According to r²SCAN+rVV10, NpOCl [R-3m] has a net moment of 0.00 μB per atom. According to r²SCAN+rVV10, C$_{8}$H$_{8}$Cl$_{2}$CoN$_{4}$ [#98] has a net moment of 0.00 μB per atom. According to DFT-r2SCAN, CrNi$_{2}$Rh$_{5}$ [#139] has a net moment of 0.11 μB per atom. At the DFT-r2SCAN level, ZrFeAs [#139] shows a net moment of 0.82 μB per atom.